Calculated properties

clean β-Ga$_{2}$O$_{3}$(010) surface, Mo atom (bonded to 2 O and 2 Cl, and to 2 O of the surface) of intact adsorbed MoO2Cl2, adsorbed at an areal density of 0.73/nm² by r2SCAN ΔSCF on r2SCAN+rVV10 geometries (remark: its lab check passed, but had no case like this; the surface is metastable, as it has a lower form; its calibration, in a metal, may not carry over; at best metastable, as a reacted form is lower; less sure, as electrons probably drifted into a level that the hole pulls down; functionals disagree widely; less sure for a transition metal in a compound) -> core-level Mo 3d5/2 binding energy (from the vacuum level of the adsorbate-free surface, calibrated to one measured line) 238.27 eV
additional O atom in a-TiSi, one cell, deepest site, neighbors: Ti (1.99 Å), Ti (2.01 Å), Ti (2.01 Å), Ti (2.03 Å), ZPE excluded by PBEsol on rescaled r2SCAN geometries (remark: not checked against measurements; a site's energy may be too low, if the glass itself settled; a most stable site has a host atom moved to another place, and a lower one may have been missed; a learned potential made the glass) -> solution energy at the most stable site (per atom, from triplet O2 gas) -4.15 eV
Fe_i close to the Si(001)–Si$_{4}$O$_{5}$N$_{2}$ boundary, 0.2 Å into the Si from interface 2, bonded to 1 N + 4 Si at charge +2, bonded to 1 N + 5 Si at charge -1, Fermi level at the VBM of Si, against bcc Fe by r2SCAN meta-GGA (remark: one site in one model; includes a wider rearrangement of the stack; not converged with the cell's size; not checked against measurements) -> formation energy (charge +2) 2.87 eV, formation energy (charge -1) 3.68 eV
hydroxylated, reconstructed SrO-terminated (001) surface of tetragonal SrTiO$_{3}$, with OH bridging two Sr and lattice OH, after adsorbing 5.0 HCl per nm², lateral cell area of 1.21 nm² by r2SCAN+rVV10 (remark: a rebuilt layer, which a real surface needn't reach) -> mean Bader charge before the modification (surface Sr bonded to 1 Cl of the added atoms) 1.63 e, mean Bader charge after the modification (surface Sr bonded to 1 Cl of the added atoms) 1.62 e, mean length of the intact back bonds to O before the modification (surface Sr bonded to 1 Cl of the added atoms) 2.610 Å, mean length of the intact back bonds to O after the modification (surface Sr bonded to 1 Cl of the added atoms) 2.649 Å